When the reaction N-SiF3* + NH3 → N-SiF2(NH2)* + HF (co-reactant's ligand exchange; following N-H* + SiF4 → N-SiF3* + HF; the grafted Si is bonded to one NH of the surface) on (0001) surface of β-Si3N4 covered with NH2 (6.0 nm⁻²) and NH (6.0 nm⁻²) (simulation cell of area 1.50 nm²) is calculated with r2SCAN+rVV10, the d(Si–N) of the new bond in the product is 1.68 Å. We ran r2SCAN+rVV10 on the reaction N-H* + SiH2Cl2 → N-SiH2Cl* + HCl (first ligand exchange) on TiN(111), with a full layer of NH in the places of the next N (0.93 nm² cell) and found that its d(Si-N) of the new bond, product is 1.68 Å.